Simulation summary

IrHf2 (I4/mcm) was studied in DFT-PBEsol, where its lowest optical phonon at the zone centre (negative if imaginary) equals 76.98 cm⁻¹. Within DFT-r2SCAN, B3GaN4 (P3m1) is found to have a lowest optical phonon at the zone centre (negative if imaginary) of 177.4 cm⁻¹. Within DFT-PBEsol, IrSrSi (P4/nmm) is found to have a lowest optical phonon at the zone centre (negative if imaginary) of 102.8 cm⁻¹, a resistivity from phonons at 300 K (in the basal plane) of 33.63 μΩ cm, a resistivity from phonons at 300 K (along c) of 20.13 μΩ cm, an electron-phonon coupling constant λ of 0.324 and an electrons' mean free path at 300 K of 7.781 nm. Within DFT-r2SCAN, TiSi2C3 (P3m1) (at 5 GPa) is found to have a lowest optical phonon at the zone centre (negative if imaginary) of 55.58 cm⁻¹, a mean lattice thermal conductivity at 300 K of 83.63 W/(m K), a lattice thermal conductivity across the c axis at 300 K of 116.2 W/(m K) and a mean lattice thermal conductivity at 300 K with a single isotope of each element of 93.33 W/(m K).